Calculated properties

r2SCAN+D4 predicts that Hg2At3Br in Cm (remark: doubtful: it includes the strain energy of another functional's geometry) has a mixing energy relative to HgAt2 and HgBr2 in the Cmc21 structure of 3.480 meV atom⁻¹.
PBEsol predicts that Cd6SeTe3S2 in No. 5 has an atomic volume of 24.0 Å³ per atom.
OFR2 gives diniobium carbide in No. 164 (remark: doubtful) a mean Fermi velocity ⟨v_F⟩ of 2.865 10⁵ m/s.
r2SCAN+SOC predicts that Ti4WPd3 in No. 123 has an atomic volume of 15.7 Å³ per atom.
PBEsol gives cubic Cs2NaAlF6 (remark: without LO-TO splitting) a highest optical phonon frequency at Γ of 521 cm⁻¹.
AM05+U gives Ba4Pt in No. 10 a D(E) averaged from about 0.2 eV below to about 0.2 eV above E_F of 0.795 states/eV per atom.
r2SCAN predicts that V5Ni in No. 65 (at 1.5 gigapascals) has an a of 2.990 Å, a unit-cell edge length b of 12.13 Å, a unit-cell edge length c of 4.172 Å, a mass density of 6.877 g cm⁻³, an average nearest-neighbour interatomic distance of 2.500 Å and a minimum first-shell coordination distance d_min of Ni of 2.500 Å.
r2SCAN gives Mg5ZnTe6 in No. 162 a mass density of 5.085 g cm⁻³, an average nearest-neighbour interatomic distance of 2.942 Å, an a of 7.261 Å, a unit-cell edge length c of 6.812 Å, a mean interatomic distance between magnesium and its 6 nearest neighbouring atoms of 2.966 Å and a mean interatomic distance between zinc and its 6 nearest neighbouring atoms of 2.925 Å.
r2SCAN-L gives BaMgO2 in No. 129 an atomic volume of 15.0 Å³ per atom.
rVV10 predicts that In3Al2P5 in No. 119 has a conduction-band effective mass of 0.09 m_0.
r2SCAN+D3(BJ) gives Al2SnI6 in No. 146 a directional harmonic mean hole mass ⟨1/m_h*⟩⁻¹ of 1.015 m_0 and a highest zone-center phonon frequency of the computed cell of 458.8 cm⁻¹.
HSE06 gives CaIrAs in No. 187 a calculated electronic band gap of 0.00 eV.
mTASK gives Cd3In3P3Se2S in No. 8 a calculated electronic band gap of 1.97 eV.
r2SCAN gives CoAlSi in No. 11 (at 9 gigapascals) an a of 4.482 Å, a unit-cell edge length b of 3.780 Å, a unit-cell edge length c of 4.755 Å, a mass density of 4.966 g cm⁻³, an average nearest-neighbour interatomic distance of 2.269 Å and a minimum first-shell coordination distance d_min of Si of 2.221 Å.
r2SCAN-L predicts that ThCr2Si2-type SrCo2Si2 in I4/mmm has a D(E) averaged from about 0.2 eV below to about 0.2 eV above E_F of 0.393 states/eV per atom.
HSE06 gives TiZn2 in No. 189 (cell parameters taken from ScZn2) (remark: doubtful: the average over energy may be far from the value at the Fermi level itself, and can even change the other way) a D(E) averaged from about 0.2 eV below to about 0.2 eV above E_F of 0.215 states/eV per atom.